Na$_3$LiS$_4$ [P$\bar{6}$m2], [0001] axis strained uniaxially by -1% by GW (G₀W₀@PBE) → calculated band gap E$_g$ 2.85 eV
Cd$_5$S$_4$Se [Cm], +2% (010) biaxial strain by Stillinger-Weber (force field) → volume per atom 26.1 Å3/atom